With PBEsol on r2SCAN geometries, we obtain for Cu at an Zr site in a-Zr41Si11N48 (mean over sites) (remark: not checked against measurements; a learned potential made the glass; some hops differ from the host atom's; some hops don't start from their lowest state; sites were chosen for an easy hop of the host's atom) an E_b(solute–V_Zr), neighbouring pair, positive for attraction of -1.00 eV.
With RPBE on r2SCAN geometries, we obtain for Ru at an Zr site in a-ZrB2 (mean over sites) (remark: not checked against measurements; a learned potential made the glass; sites were chosen for an easy hop of the host's atom) an E_b(solute–V_Zr), neighbouring pair, positive for attraction of 0.08 eV, a jump barrier into an adjacent zirconium vacancy of 1.70 eV and an activation energy of the vacancy hop relative to that of Zr itself (difference in barriers minus vacancy binding) of 0.30 eV.
With PBEsol on r2SCAN geometries, we obtain for Rh at an Zr site in a-Ni50Zr50 (mean over sites) (remark: not checked against measurements; a learned potential made the glass; only 1 site gave a value; sites were chosen for an easy hop of the host's atom) an E_b(solute–V_Zr), neighbouring pair, positive for attraction of -0.26 eV and a jump barrier into an adjacent zirconium vacancy of 0.74 eV.
Calculations on Al at an Zr site in a-Ni50Zr50 (mean over sites) with r²SCAN (remark: not checked against measurements; a learned potential made the glass; some hops differ from the host atom's; only 2 sites gave a value; sites were chosen for an easy hop of the host's atom) yield an E_b(solute–V_Zr), neighbouring pair, positive for attraction of -0.15 eV.
Calculations on Mo at an Zr site in a-ZrB2 (mean over sites) with r²SCAN (remark: not checked against measurements; a learned potential made the glass; sites were chosen for an easy hop of the host's atom) yield an E_b(solute–V_Zr), neighbouring pair, positive for attraction of 0.01 eV.